Calculated properties

We ran r²SCAN on ScAl3C3 (P63/mmc, no. 194) (+1% uniaxial strain parallel to [0001]) and found that its elastic strain energy is 1.072 meV atom⁻¹ and its uniaxial stress (+ tensile, − compressive) is 3.067 GPa.
When Pb3Hg2Te5 (C2/m, no. 12) (+2.4% (100) biaxial strain, out-of-plane dimension fixed) is calculated with r²SCAN, the average DOS within approximately ±0.2 eV of the Fermi level is 0.225 states/eV per atom.